orthorhombic SnCuAg2 (Pmn21), at 12 GPa | GGA-PBEsol | electronic density of states near the Fermi level (within about 0.2 eV) 0.231 states/eV per atom
CsCl-type FeTi | GGA-PBEsol | electronic density of states near the Fermi level (within about 0.2 eV) 0.290 states/eV per atom | average Fermi velocity 4.655 10⁵ m/s
WNbSe2Te2 (P-6m2) | rev-vdW-DF2 | electronic density of states near the Fermi level (within about 0.2 eV) 0.587 states/eV per atom
tetragonal Ni2ThGe2 (I4/mmm), +1.5% biaxial strain in the (001) plane, other dimensions held | AM05 | electronic density of states near the Fermi level (within about 0.2 eV) 0.550 states/eV per atom | strain-induced change in total energy 7.507 meV atom⁻¹ | mean in-plane normal stress in the tension-positive convention 4.769 GPa
cubic PbNiRhMn (F-43m) | r²SCAN | electronic density of states near the Fermi level (within about 0.2 eV) 0.760 states/eV per atom | average Fermi velocity 3.939 10⁵ m/s | spin polarization near the Fermi level -45.71 % | maximum local spin moment 4.032 Bohr magnetons
Os2InZn4Ga (R-3m) | r²SCAN | electronic density of states near the Fermi level (within about 0.2 eV) 0.470 states/eV per atom
orthorhombic Sn2Zn2Ti2Zr (Fmmm), -1% biaxial strain in the (010) plane | LDA (remark: doubtful: the average over energy may be far from the value at the Fermi level itself, and can even change the other way) | electronic density of states near the Fermi level (within about 0.2 eV) 0.686 states/eV per atom
FeB-type titanium monosilicide (Pnma), +2.4% biaxial strain in the (100) plane, other dimensions held | GGA-PBE | electronic density of states near the Fermi level (within about 0.2 eV) 0.337 states/eV per atom | strain-induced change in total energy 16.48 meV atom⁻¹ | mean in-plane normal stress in the tension-positive convention 7.761 GPa